r2SCAN, with independent particles gives Sc5O (space group C2/c, monoclinic) an imaginary part of the film's refractive index at 193 nm of 1.66, a n (film, λ = 193 nm) of 1.16 and an absorber thickness for OD = 3 at λ = 193 nm of 67 nm.